DFT results

Formula; Symmetry; System; Theory; Remark; Strain energy per atom [meV atom⁻¹]; Longitudinal stress in uniaxial tension (+) or compression (−) [GPa]
Co7AgO8; R-3m; +1.5% uniaxial strain parallel to [0001]; CHGNet 0.3.0 (machine-learned potential); doubtful: it relaxed to a cell whose proportions differ from the given one's by over 8%; 0.360; 0.903